First-principles data

crystal & symmetry & system & method & remark & result \\
\hline
rhombohedral IGZO & No. 160 & W dopant on a Zn site, ordered host, 1×10²⁰ defects per cm³ in charge state +4, excluding free-carrier scattering & PBEsol (partly with r²SCAN force constants) + T-matrix and Boltzmann transport & the same calculation in r2SCAN missed its lab check on dopants that give free carriers; the defect's scattering is probably a little low; the real, disordered material conducts heat much less well & mean phonon-defect scattering rate (0.5 THz) 0.15 ns⁻¹; mean phonon-defect scattering rate (1 THz) 2.6 ns⁻¹; mean phonon-defect scattering rate (1.5 THz) 18 ns⁻¹; mean phonon-defect scattering rate (2 THz) 150 ns⁻¹; mean phonon-defect scattering rate (3 THz) 160 ns⁻¹; mean phonon-defect scattering rate (4 THz) 160 ns⁻¹ \\
the reaction (Cp)* → CHCHCHCHCH* on Al/Rh-terminated RhAl(110) & - & - & harmonic transition-state theory on optB88-vdW//rev-vdW-DF2 & the same calculation in rev-vdW-DF2 missed its lab check on barriers & log10 of the forward rate constant in s⁻¹ (200 °C) -4.7; log10 of the forward rate constant in s⁻¹ (300 °C) -1.6; log10 of the forward rate constant in s⁻¹ (400 °C) 0.5; log10 of the backward rate constant in s⁻¹ (300 °C) 6.8 \\
ruthenium on the Al sublattice at the Σ3 (112)[1$\bar{1}$0] symmetric tilt grain boundary in RuAl with the CsCl structure & - & boundary loaded with 1.15 solute atoms per nm² & r²SCAN & not checked against measurements & segregation energy from the same sort of site in bulk RuAl (negative if bound) (most stable site) -0.98 eV \\
bare ruthenium(0001) & - & (cyclopentadienyl)tris(dimethylamido)hafnium adsorbed on a full inhibitor layer of aniline (bound by aniline → C6H6N* + ½ H2; 1.9 per nm²), 1.57 nm² of surface per supercell & r²SCAN+rVV10 & - & shortest distance from the molecule's H to the surface's Ru 2.74 Å; height of the precursor's Hf above the undisturbed layer's top heavy atom 3.3 Å; net Bader charge of the adsorbed molecule -0.03 e \\
hexagonal Al$_3$Y & No. 194 & hop of a host Y atom into an adjacent Y vacancy, migration path of 4.29 Å, initial-to-final site vector (0.33, 0.67, 0.5) in crystal coordinates & RPBE & not checked against measurements; may depend on the cell's size & energy barrier 4.15 eV \\
α-cristobalite SiO$_2$ (101) with silanol number α$_{OH}$ = 4.9 nm⁻² (single silanols) & - & O atom (in a molecule with no bond to the surface; bonded to P; accepting 2 H bonds from O) of intact adsorbed BuPO3H2, adsorbate coverage of 0.61 per nm² & r²SCAN on r²SCAN+rVV10 geometries & - & Bader charge of O (ground state) -1.49 e; Bader charge of O (with the core hole, counting its charge) -0.84 e; adsorbate's gain of Bader electrons with the core hole (which overstates the charge transfer) 0.11 \\
amorphous HfO2 with 6.7 OH per nm² & - & O atom (bonded to H and C, and to Hf of the surface) of intact adsorbed iPrOH, coverage 0.84 per nm² & HSE06 ΔSCF on r²SCAN+rVV10 geometries & not checked against measurements; one small patch, and a learned potential made the glass & core-level O 1s binding-energy shift (relative to O bonded to H and C in gaseous iPrOH) -0.65 eV \\
ZrAl$_{3}$ & Pm$\bar{3}$m, No. 221 & chlorine displaced off-center from the aluminum lattice site & r²SCAN + defect scattering theory & not checked against measurements & residual resistivity in the dilute limit 16.5 μΩ cm per at.% \\
SiHCl$_2$* dissociation to SiHCl* + Cl* at the (110) surface of tungsten & - & - & r²SCAN+rVV10//rev-vdW-DF2 & not checked against measurements & reaction energy (each species adsorbed separately) -1.17 eV \\
gas-phase reaction NiF2 + H2 → NiHF + HF & - & - & ωB97M-V//PBE0-D3(BJ) & not checked against measurements; the saddle lies below the separated products; oxidative addition wasn't searched & activation enthalpy at 298 K (one step, from separated reactants) 75.5 kJ/mol; Gibbs energy of activation at 298 K and 1 bar (one step, from separated reactants) 102 kJ/mol; Gibbs energy of activation at 500 K and 1 bar (one step, from separated reactants) 122 kJ/mol; Gibbs energy of activation at 700 K and 1 bar (one step, from separated reactants) 143 kJ/mol \\
AlN(10$\bar{1}$0) (clean surface) & - & surface Al atom (bonded to 3 N, and to C of the adsorbate; 0.2 Å above the adsorbate-free surface's top heavy atom) beside reacted SiMe3(NMe2) (split into C4H12NSi (on Al and N) and CH3 (on Al)), adsorbate coverage of 1.08 per nm² & HSE06 ΔSCF on r²SCAN+rVV10 geometries & its lab check passed, but had no case like this; other products may be lower & core-level Al 2p3/2 binding-energy shift (relative to the substrate's own line) 0.46 eV \\
unsupported 8-cation-layer ZrO$_2$ (011) slab cleaved from the monoclinic P21/c phase & - & unpassivated & r²SCAN+rVV10 & the same calculation in HSE06 missed its lab check; the k-mesh can miss a band edge & ionisation energy (from the bulk band edge, mean of both faces) 6.29 eV \\
the aqueous cleavage of the B-O bond of B(OH)2-OSi(OH)3 (a cluster model of borosilicate glass) by water (helped by HF) & - & 3 further explicit waters, etchant at 1 mol/L, associative path & LC-ωPBE-D3(BJ)/SMD//B3LYP-D4 & this method missed its lab check; the change with temperature is unreliable & log10 of the Eyring rate per bond in s⁻¹ (80 °C, 1 mol/L of etchant) 2.7 \\
cyclo[CH(SiCl$_2$)CHCHCHCH]* → Cp(ads) + SiCl$_2$* on the Si-terminated (10$\bar{1}$2) surface of NbSi$_2$ & - & - & harmonic transition-state theory on rev-vdW-DF2 & this method missed its lab check on barriers & log10 of the forward rate constant in s⁻¹ (200 °C) 6.7; log10 of the forward rate constant in s⁻¹ (300 °C) 8.0; log10 of the forward rate constant in s⁻¹ (400 °C) 9.0; log10 of the backward rate constant in s⁻¹ (300 °C, per site at unit coverages) 8.6 \\
gas-phase ion-pair formation e⁻ + Si(nPr)Cl3 → Si(nPr)Cl2⁺ + Cl⁻ + e⁻ & - & - & PBE0-D3(BJ)//ωB97X-D3(BJ) & not checked against measurements & thermochemical threshold energy at 0 K 8.21 eV \\
free-standing α-Ga$_2$O$_3$(11$\bar{2}$0) slab (corundum, R$\bar{3}$c) with 3 cation layers & - & Miller indices referred to a 5.0 × 5.0 × 13.4 Å cell, clean surface & r²SCAN+rVV10 & this method missed its lab check; it may have no barrier to the lower form; only metastable & change from the bulk in the spacing between cation layers 1 and 2 (counted from the surface, mean of both faces) -0.3 % \\
diamond cubic elemental silicon & No. 227 & B–vacancy pair, spin magnetic moments of 0 and 1 μB in charge states +1 and 0, respectively & HSE & such energies were too low in their lab check & vertical emission energy if radiative (electron capture at charge +1) 0.68 eV; vertical photoionization energy (electron release from charge 0) 1.07 eV; vertical emission energy if radiative (hole capture at charge 0) 0.07 eV; vertical photoionization energy (hole release from charge +1) 0.46 eV \\
gas-phase reaction Hf(OMe)3(OSiMe3) → Hf(OMe)3 + OSiMe3 & - & - & PBE0-D3(BJ) & not checked against measurements & bond dissociation enthalpy at 298 K 546.4 kJ/mol; reaction entropy at 298 K and 1 bar 213 J/(mol K) \\
pair of neutral V and Lu atoms in vacuum & - & lowest electronic state located, positive if the negative end points away from Lu & scalar-relativistic r²SCAN & - & dipole moment (0.3 Å apart) -1.88 D; dipole moment (0.35 Å apart) 1.91 D; dipole moment (0.4 Å apart) 2.45 D; dipole moment (0.45 Å apart) 2.09 D; dipole moment (0.5 Å apart) 1.68 D; dipole moment (0.6 Å apart) 0.62 D \\
polar orthorhombic (Pca2_1) Hf$_{0.5}$Zr$_{0.5}$O$_2$, Y on 3.12% of cation sites, Ga on 3.12% of cation sites, compensating O vacancies on 1.56% of O sites & - & fully relaxed, single Hf$_{15}$Zr$_{15}$YGaO$_{63}$ SQS & r²SCAN+rVV10 & - & effective coordination number of Ga 4.4; mean bond length of Ga 1.941 Å; effective coordination number of O 3.4; mean bond length of O 2.132 Å \\
4H-carborundum & No. 186 & Ca dopant on a C site, 2b site, CN = 4 (Si), d$_{avg}$ = 1.88 Å & HSE & a charge may not be stable & zero phonon line (hole capture at charge +1) 1.62 eV; relaxation energy (hole capture at charge +1) 0.36 eV; mean phonon energy (hole capture at charge +1) 74 meV; lower bound on the Huang Rhys factor (hole capture at charge +1) 4.8; classical barrier to nonradiative capture (hole capture at charge +1) 1.13 eV; emission peak if radiative (hole capture at charge +1) 1.27 eV \\
C$_2$H$_2$_ad → 2 CH_ad on Co/Si-terminated CoSi(100) & - & - & harmonic transition-state theory on RPBE//rev-vdW-DF2 & - & log10 of the forward rate constant in s⁻¹ (200 °C) -1.9; log10 of the forward rate constant in s⁻¹ (300 °C) 0.8; log10 of the forward rate constant in s⁻¹ (400 °C) 2.6; log10 of the backward rate constant in s⁻¹ (300 °C, per site at unit coverages) 2.4; log10 of the reaction probability per collision from the gas (300 °C) -5.3 \\
6-layer stack of BN in Ab Bc Ca Ab Bc Ca stacking & - & registry given bottom first, anions in caps & rev-vdW-DF2 with spin-orbit coupling & not checked against measurements & share of the valence band maximum on layer 6 from the bottom 0.00 %; conduction band minimum relative to the vacuum above (at M) -1.607 eV; share of the conduction band minimum on layer 1 from the bottom 0.00 %; share of the conduction band minimum on layer 2 from the bottom 1 %; share of the conduction band minimum on layer 3 from the bottom 7 %; share of the conduction band minimum on layer 4 from the bottom 21 % \\
cubic gallium monophosphide & No. 216 & under uniaxial tension along [110], all other stress components relaxed & r²SCAN & - & transverse strain (along [001], at 15% tensile strain) -6.8 %; transverse strain (along [001], at 17.5% tensile strain) -8.1 %; transverse strain (along [001], at 20% tensile strain) -9.3 %; transverse strain (along [001], at 22.5% tensile strain) -10.6 %; transverse strain (along [001], at 25% tensile strain) -12.4 %; transverse strain (along [001], at 27.5% tensile strain) -14.2 % \\